{"formula": "amorphous SiO2 surface with an OH density of 4.1 nm⁻²", "case": "reaction W(CO)6 → W(CO)5* + CO at a full inhibitor layer of (dimethylamino)trimethylsilane (bound by SiMe3(NMe2) + H* → SiC3H9* + C2H7N; 2.8 per nm²), less one molecule per cell,, 1.45 nm² cell", "xc": "r2SCAN+rVV10", "remark": "one patch of a glass that a learned potential made; the slab has a lower form", "Bader charge of the reacting O atom at the transition state [e]": -1.67, "Bader charge of the reacting W atom at the transition state [e]": 1.59, "Bader charge of the reacting C atom at the transition state [e]": 1.17}